Simulation summary

Formula, Symmetry, Case, Method, Remark, Net spin on all the Hf atoms [electrons], Net spin on all the Mo atoms [electrons], Net spin on all the O atoms [electrons]
monoclinic HfO2, P21/c, "Mo_i defect, S = 1 center with charge +2, pseudo-C_i symmetry", PBEsol on HSE06 geometries, the ground state is unsure, 0.08, 1.43, 0.50